| formula | case | theory | remark | result |
|---|---|---|---|---|
| polar orthorhombic (Pca21) Hf0.5Zr0.5O2 with N on 3.12% of the anion sites and compensating vacancies on 1.56% of the O sites | clamped to the polar phase's (001) plane at -2% biaxial strain, in its own lowest orientation, one quasi-random Hf16Zr16O61N2 cell | GGA-PBEsol | not checked against measurements | smallest pseudocubic lattice constant 4.935 Å; bpc (apc ≤ bpc ≤ cpc) 5.134 Å; longest pseudocubic axis 5.263 Å |
| w-AlN | Zr–Mg defect pair (Zr_Al–Mg_Al), charge +1, spin 1/2, about Cs symmetry, nucleus: N with 4 Al at 1.89 Å, 2.89 Å from the atom with the most spin, mean of 2 alike | r²SCAN on HSE06 geometries | - | ¹⁴N nuclear quadrupole coupling constant 0.41 MHz; ∫(ρ↑ − ρ↓) dV over the atom's Voronoi cell 0.066 electrons |